DFT results

pristine Ru(0001) compared to a-SiO2 with a surface OH density of 4.1 per nm², initial uptake of bis(cyclopentadienyl)ruthenium after the inhibitor trimethoxy(propyl)silane (100 Pa; a full layer wherever it stays), precursor pressure at the surface 10 Pa | transition-state theory on optB88-vdW//r²SCAN+rVV10 (no better than guessing on published processes) (remark: r2SCAN+rVV10 missed its lab check on sticking probabilities; first steps on ideal surfaces, not a film's selectivity; one patch of a glass that a learned potential made; the slab has a lower form; this approach missed its lab check on selectivity; uptake on Ru(0001) may be too high) | log10 of the ratio of the uptake rate on Ru(0001) to that on SiO2 at 150 °C: 6.3 | log10 of the ratio of the uptake rate on Ru(0001) to that on SiO2 at 250 °C: 41.4 | log10 of the ratio of the uptake rate on Ru(0001) to that on SiO2 at 350 °C: 34.9